Simulation summary

At the CCSD(T)//ωB97X-D3(BJ) level, gas-phase negative ion formation via e⁻ + AsOCl₂ → AsCl₂ + O⁻ (remark: not checked against measurements) shows a thermodynamic energy threshold E_thr at 0 K of 1.92 eV. At the PBEsol on r²SCAN geometries level, the recoil ejection of O from the surface of clean monoclinic HfO₂(-111) surface (kick 25° from the outward normal at a random open azimuth to the O atom, which has 2 O-Hf bonds to the surface and is outermost, 1.31 nm² cell at 0 K) (remark: not checked against measurements) shows an unrelaxed removal energy of neutral O (all atoms fixed) of 10.19 eV. At the r²SCAN level, slip by 1/3[1-100] on the (0001) plane in hexagonal SiC (No. 186) (6H polytype, glide set, 3% tensile strain normal to the slip plane, work against the constant normal stress included) shows a modulus of the Burgers vector for this slip of 1.777 Å. At the PBEsol ΔSCF on r²SCAN+rVV10 geometries level, a surface Cu atom (bonded to 9 Cu, and to Si of the adsorbate; 0.1 Å above the adsorbate-free surface's top heavy atom) beside reacted Si2Cl6 (split into Cl5Si2 (on Cu) and Cl (on Cu)) on adsorbate-free Cu(111) (surface coverage 1.14 nm⁻²) (remark: its lab check passed, but had no case like this; other products may be lower) shows an E_B(Cu 2p3/2) (E_F = 0, calibrated to one experimental line) of 932.64 eV and a Cu 2p3/2 binding energy shift relative to the substrate peak of -0.17 eV. According to CCSD(T)//PBE0-D3(BJ), the gas-phase reaction Be(OtBu)2 → Be(OtBu) + OtBu (remark: not checked against measurements) has a bond dissociation enthalpy (BDE) at 298 K of 525.6 kJ mol⁻¹. According to r²SCAN on r²SCAN+rVV10 geometries, the reaction Ti-O + H2 → Ti-H + H-O of one molecule with one Ti-O bond in amorphous TiO2 (mean over 3 typical bonds) (remark: the same calculation in r2SCAN+rVV10 missed its lab check on reaction energies; a learned potential made the glass; the search is unsure in glasses with a metal; reducing the cations instead may be far more favourable; at some sites the attacked bond doesn't fully break; at some sites it includes a lasting rearrangement of the glass) has a reaction energy ΔE referenced to the isolated molecule and the bare glass, negative if favorable of 1.68 eV. According to ωB97M-V/SMD//B3LYP-D4, the first transition state in the aqueous cleavage of the Ge-S bond of Ge(OH)3-SGeH3 (a cluster model of sulfur-passivated germanium) by OH⁻ (3 further explicit waters, etchant at 1 mol/L, associative path; at this point: Ge-O forms) has a Wiberg index of the scissile Ge–S bond to the leaving group of 0.92, an IAO atomic charge at the Ge centre of 1.49 e, an IAO charge on the leaving S of -0.47 e and a Ge-O Wiberg bond order (forming bond) of 0.13. According to GGA-PBEsol, Mn_Al in sapphire (Al₂O₃) (charge state -1, 5 unpaired electrons) has an on-site IFC of Mn (softest axis) of 10.0 eV/Å², an on-site force constant of Mn along the intermediate principal axis of 17.0 eV/Å² and a largest eigenvalue of the on-site force-constant matrix of Mn of 17.0 eV/Å². At the transition-state theory on rev-vdW-DF2//r²SCAN+rVV10 level, MoCl5 adsorbed on a full inhibitor layer of acetylacetone (enol) (bound by Hacac → C5H7O2* + ½ H2; 2.5 per nm²) on bare Ru(0001) (1.57 nm² cell, gas at 10 Pa) (remark: not checked against measurements; it binds more strongly between the inhibitors; the adsorbed precursor is ionized, so this holds only at about one per cell; with estimated vibrations) shows a log10 θ_mol,eq (fractional, non-reactive) at 400 °C of -2.5. At the transition-state theory with Eckart tunneling on PW6B95-D3(BJ)//ωB97X-D3(BJ) level, the gas-phase ligand exchange Rh(hfac)(CO)2 + Al(CH3)3 → Rh(CH3)(CO)2 + Al(hfac)(CH3)2 (hfac: hexafluoroacetylacetonate) (remark: not checked against measurements; one step's saddle wasn't found in DFT; overstated, as the saddle lies below the reactants) shows a log₁₀ of the rate coefficient in cm³ molecule⁻¹ s⁻¹ at 100 °C in the high-pressure limit of -14.4, a log₁₀ of the rate coefficient in cm³ molecule⁻¹ s⁻¹ at 200 °C in the high-pressure limit of -14.6, a log₁₀ of the rate coefficient in cm³ molecule⁻¹ s⁻¹ at 300 °C in the high-pressure limit of -14.7 and a log₁₀ of the rate coefficient in cm³ molecule⁻¹ s⁻¹ at 400 °C in the high-pressure limit of -14.7. According to r²SCAN+rVV10, MoCl5 adsorbed on a full inhibitor layer of methanesulfonic acid (bound by MeSO3H → CH3SO3* + ½ H2; 5.9 per nm²), less one molecule per cell, on clean molybdenum (110) surface (1.54 nm² surface unit cell) (remark: not checked against measurements; the adsorbed precursor is ionized, so this holds only at about one per cell; the reference layer relaxed to a lower form) has an E_ads of the molecule (negative = bound) of -2.90 eV. At the r²SCAN with HSE06 band edges level, C_O in cubic Sc₂O₃ (best-case growth conditions for incorporation, μ_C = 0 eV and μ_O = -5.36 eV with the elemental standard states as zero) (remark: an unsure finite-size correction; not checked against measurements) shows a defect formation energy of the +4 charge state for E_F at the valence band edge of -7.00 eV. According to r²SCAN (VASP), Y substituting for Ga at the (111) coherent twin boundary in cubic GaP (No. 216) (twinned by rotation, not reflection, net charge 0) has a defect relaxation volume away from the fault, in the bulk-like region of 19.3 Å^3. At the PBE0-D3(BJ) level, the gas-phase reaction Ti(NMe2)4(PH3) → Ti(NMe2)4 + PH3 (remark: a ligand is only loosely held) shows a d_reactant(Ti-P), leaving ligand of 3.994 Å, a total Wiberg-Mayer bond order to the dissociating ligand of 0.00, a Σq_Bader over the atoms of the leaving ligand, reactant state of 0.00 e and an electronic dissociation energy to unrelaxed fragments of 22 kJ mol⁻¹. According to r²SCAN-D4/SMD//B3LYP-D4, Ge–H bond cleavage by F⁻ in the germanium cluster model Ge(GeH₃)₂F–H in aqueous solution (associative pathway, 3 additional explicit waters, etchant concentration 1 mol/L) (remark: this method missed its lab check; ωB97M-V's barriers for Ge and SiGe are far above those from measured etch rates) has an effective activation Gibbs energy at 25 °C (maximum rise above the lowest preceding minimum, reactants included) of 135.0 kJ mol⁻¹ and a log10(k_Eyring/s⁻¹) per bond at 25 °C with 1 mol/L etchant of -10.9. At the RPBE//rev-vdW-DF2 level, the reaction Co(CH3C(O)CHC(CH2)O)(acac)* → Co(acac)* + CH3C(O)CHC(CH2)O* on Si-terminated CoSi2(111) (acac: acetylacetonate) (remark: the barrier may be too low, as DFT didn't follow the whole path; the barrier may be far too high, as the path may not begin at the reactant's lowest pose; the top lies below the separated reactants or products) shows an activation barrier relative to the adsorbed reactant of -0.02 eV.